## Sr24FeIr7O48 (space group P-1)
r²SCAN results
remark: the magnetic order is undecided
magnetization M: 0.01 μB/atom

## Ba7Al4Sb9 (space group Pmmn)
r²SCAN+rVV10 results
formation energy: -0.99 eV/atom

## ordered CdTe0.75S0.25 (space group Pmm2)
HSE06 with spin-orbit coupling results
Eg,dir − Eg (HSE06+SOC): 0.00 eV
Eg(HSE06) − Eg(HSE06+SOC): 0.21 eV

## Ca2Al3Ge (space group R-3m), (20-25) slab
r²SCAN results
γ_surf: 0.94 J/m2

## WSe2 (space group P63/mmc)
HSE06+D3 results
calculated VBM–CBM gap: 1.21 eV
experimental value: band gap = 1.2 eV (n-type)

## Al2SiTe (space group I-42d)
HSE06 results
calculated VBM–CBM gap: 1.59 eV

## SrSI (space group C2/m), P on S's site
r²SCAN+rVV10, against HSE06's band edges results
depth of the deepest CTL from the closest band edge: 1.81 eV
donor level below the CBM: 2.42 eV
dopant acceptor ionisation energy from the valence-band edge: 1.87 eV

## NaInTe2 (space group I-42d)
r²SCAN results
density ρ: 4.25 g/cm³
energy relative to the most stable decomposition products: -15 meV per atom
crystal binding energy relative to isolated atoms: 2.76 eV/atom

## 6H-SiC (space group P63mc), substitutional arsenic impurity at the silicon site
a hydrogen-like model (on r²SCAN's band mass) results
remark: a hydrogen-like estimate
donor level below the CBM: 0.08 eV
depth of the deepest CTL from the closest band edge: 0.08 eV

## AuCu3-type NdPt3, (310) slab
r²SCAN results
γ_surf: 1.43 J/m2

## Cs2AgScBr6 (space group Fm-3m)
r²SCAN, without spin-orbit coupling, at 300 K results
electron density-of-states effective mass: 16.16 m_0
hole DOS mass: 6.91 m_0

## scheelite-type ScVO4 (space group I41/a), interstitial copper
the study of a defect in HSE06 (with r²SCAN's lattice and size correction) results
HSE06 donor charge transition level below the conduction band minimum: 1.35 eV
HSE06 ionization energy of the deepest defect level, measured from the nearer band edge: 1.88 eV

## La2Bi2Ti3O12 (space group Pc)
HSE06 results
calculated VBM–CBM gap: 3.74 eV

## Cu2ZnSnTe2Se2 (space group C2), carriers: holes
HSE06 results
smallest principal hole effective mass (HSE06): 0.20 m_0
largest principal hole effective mass (HSE06): 0.95 m_0
assured m*_DOS,h (HSE06): 0.38 m_0
hole Fermi surface complexity factor (HSE06): 1.0
assured hole complexity factor calculated with the HSE06 hybrid functional: 1.0
min[E_VB1(k) − E_VB2(k)] for the top two valence bands near the VBM (HSE06): 0.05 eV

## BaY2MgO5 (space group Pnma)
G0W0 from r²SCAN results
calculated G0W0 band gap: 5.73 eV

## ordered In0.875Ga0.125P (space group F-43m), interstitial hydrogen
r²SCAN+rVV10, against HSE06's band edges results
depth of the deepest CTL from the closest band edge: 0.22 eV
donor level below the CBM: 0.22 eV
energy of the defect's acceptor level (E_VBM = 0): 1.18 eV
formation energy of H_i⁺ at the VBM: 0.82 eV